Computed values

| Formula | System | Theory | Elevation gain of the departing fragment at 11.8 fs [Å] | Elevation gain of the departing fragment at 22.3 fs [Å] | Elevation gain of the departing fragment at 35.8 fs [Å] | Elevation gain of the departing fragment at 47.8 fs [Å] | Elevation gain of the departing fragment at 62.8 fs [Å] | Elevation gain of the departing fragment at 77.8 fs [Å] |
|---|---|---|---|---|---|---|---|---|
| (-111) surface of monoclinic HfO2, hydroxylated with 2.3 terminal and 2.3 bridging OH groups per nm², after exchange of OH for Cl at 3.1 per nm² | recoil ejection of HfCl from the surface, 24.47 eV recoil along the outward surface normal applied to HfCl as a unit, bridging ligands included, 6 Hf-O, 1 Hf-Cl and 1 Cl-Hf surface bonds, Hf 2.51 Å beneath the topmost atom, 1.31 nm² supercell, T = 0 K, single MD trajectory, fragment taken as the kicked atoms with any ligands carried along, less any that detached | r²SCAN molecular dynamics | 0.55 | 1.00 | 1.55 | 2.01 | 2.53 | 3.02 |